formula; space group; case; measured; method; result
PtSe2; P-3m1; -; -; r2SCAN; formation energy -0.46 eV per atom
LaNi2BiAs; P4/nmm, tetragonal; -; -; r2SCAN; formation energy -0.67 eV per atom
Cs2BaXeO6; Fm-3m, cubic; -; -; r2SCAN; magnetic moment 0.00 μB per atom
Ra2SI2; P-3m1; -; -; r2SCAN; formation energy -2.05 eV per atom
thallium(III) oxide (Tl2O3); R-3c, rhombohedral; -; Tl2O3 (Ia-3): formation enthalpy = -394.6 kJ/mol (298.15 K); r2SCAN; formation energy -0.76 eV per atom
Cs5CrP2H2; P4_2/m, tetragonal; -; -; r2SCAN+rVV10; "density 3.64 g/cm³; energy above competing phases 69 meV/atom; cohesive energy 2.27 eV/atom; states at Fermi level 0.35 per eV per atom"
Sr2AlOsO6; C2; -; -; r2SCAN+rVV10; magnetic moment 0.00 μB per atom
copper dichromate (CuCr2O7); P1, triclinic; metal: Li, role: cathode; -; r2SCAN+U; "mean voltage with Li down to 1.5 V 2.89 V; capacity for Li down to 1.5 V 767 mAh/g; change of volume with Li down to 1.5 V 14 %"